DFT results

Task: estimate the r²SCAN with semicore states result for an In atom (bonded to 5 O at 2.05 to 2.38 Å) in low-density amorphous InGaZnO4 (5.24 g/cm³) (melt-quench model no. 8, without defects) (remark: such values missed their lab check, which had only other elements; a learned potential made the glass).
Answer: nuclear quadrupole interaction constant C_Q(¹¹⁵In) 146 MHz